Formula	Space group	System	Method	Remark	Surface formation energy [J/m²]
La5Sn3Se	P63/mcm, No. 193	(10-10) surface	r2SCAN+rVV10	-	1.06
Na6LiAl3Ge2O12	Pc, No. 7	(310) surface	r²SCAN	may be polar	1.14
AcThB4C2	R-3m, No. 166	(10-14) surface	r²SCAN	-	1.40
NaCa12Sn4SbTe18	Cm, No. 8	(001) surface	r²SCAN	-	0.30
K2Zn3O4	C2/c, No. 15	(110) surface	r²SCAN	-	0.49
La2O2Te (lanthanum oxytelluride)	I4/mmm, No. 139	(001) surface	r2SCAN+rVV10	may be polar	1.78
Li10Mg3Zn7N10	C222	(011) surface	r²SCAN	-	1.29
NiSO4 (nickel sulphate)	Cmcm, No. 63	(011) surface	r2SCAN+U	-	0.66
Ba4Ce3HfO12	R-3c, No. 167	(11-20) surface	r²SCAN	-	0.96
Ag12TcAs3Se16	Cm, No. 8	(001) surface	r2SCAN+rVV10	-	0.26
TaOI3	C2/m	(10-1) surface	r2SCAN+rVV10	-	0.16
Li6Ga5N7	R3m, No. 160	(11-20) surface	r²SCAN	-	1.31